| Formula | Case | Method | Remark | Result |
|---|---|---|---|---|
| a-Si3N4 with 4.3 NH2/nm² and 4.3 NH/nm² | etch step (*N)2Si(OH)2 + H2O(g) → (*N)Si(OH)3 + *NH (H2O breaking the Si-N back bond, with a neighbouring group of the surface as the proton's relay; once the site has reacted with 1 H2O), Si site with initial bond lengths Si-O 1.63, 1.66 Å and Si-N 1.75, 1.79 Å, breaking the 1.75 Å bond, 1.16 nm² cell | HSE06-D3(BJ)//r²SCAN+rVV10 | one patch of a glass that a learned potential made; one site of one small amorphous model; the surface is metastable, as it has a lower form | theoretical E_gap (thin slab, incl. surface states, before reaction) 4.63 eV; HOMO level of the slab before the etch step (E_vac = 0) -5.60 eV; position of the slab's lowest empty level prior to reaction, with the vacuum level set to zero -0.97 eV |
| hydroxylated α-phase Al2O3(0001) at 5.1 terminal plus 5.1 bridging OH per nm² | reaction O-H* + InMe3 → O-InMe2* + CH4 (first ligand exchange), calculated in a cell of 1.37 square nanometers | HSE06-D3(BJ)//r²SCAN+rVV10 | - | theoretical energy gap of the unreacted thin slab including surface states 6.73 eV; E_HOMO (slab, vs. vacuum, before reaction) -8.36 eV; slab ε_LUMO referenced to the vacuum level (before reaction) -1.63 eV; theoretical band gap of the thin slab at the transition state (surface states included) 5.02 eV; theoretical thin-slab Eg including surface states after reaction and desorption of any gaseous byproduct 5.71 eV; post-reaction HOMO level of the slab relative to E_vac (any gaseous by-product removed) -7.10 eV |
| bare Si(100), with buckled dimers (p(2×2)) | reaction AlMe2* → AlMe* + Me* (further dissociation; following AlMe3 → AlMe2* + Me*; the grafted Al is bonded to two Si of the surface), 1.18 nm² cell | HSE06-D3(BJ)//r²SCAN+rVV10 | its k-points omit Γ, so the gap may be too wide | theoretical energy gap of the unreacted thin slab including surface states 0.89 eV; E_HOMO (slab, vs. vacuum, before reaction) -5.33 eV; slab ε_LUMO referenced to the vacuum level (before reaction) -4.43 eV; theoretical band gap of the thin slab at the transition state (surface states included) 1.19 eV; theoretical band gap of the thin slab with adsorbed products (surface states included) 0.85 eV |
| Ge(111), with one H on each top Ge atom | etch step (*Ge)3GeH + NF2(g) → (*Ge)3Ge• + NHF2(g) (NF2• taking H), 1.25 nm² cell | HSE06-D3(BJ)//r²SCAN+rVV10 | its k-points omit Γ, so the gap may be too wide | theoretical E_gap (thin slab, incl. surface states, before reaction) 1.82 eV; HOMO level of the slab before the etch step (E_vac = 0) -4.88 eV; position of the slab's lowest empty level prior to reaction, with the vacuum level set to zero -3.06 eV; theoretical thin-slab band gap including surface states at the transition state 0.86 eV; theoretical Eg (thin slab with surface states, after the step, any gaseous product desorbed) 0.90 eV; E_HOMO of the reacted slab (E_vac = 0, any gas product removed) -4.88 eV |